compound  symmetry  functional  As–O nearest-neighbor distance [Å]  Te–O nearest-neighbor distance [Å]  Cu–O nearest-neighbor distance [Å]
CuAsTeO₆  P3̄1c  r2SCAN+U  1.85  1.94  2.28